AlN(10-10) with one F on each top Al and one H on each top N, recoil ejection of H from the surface, H bonded to 1 surface N atom and 0.64 Å lower than the highest atom, initial velocity along the outward normal, 0.93 nm² supercell, T = 0 K / DFT (r2SCAN) / length of the H-N bond anchoring it to the surface prior to recoil 1.03 Å / net Bader charge of the kicked hydrogen atom prior to recoil 0.49 e / pre-recoil average Bader net charge of the nitrogen atoms bonded to it -2.07 e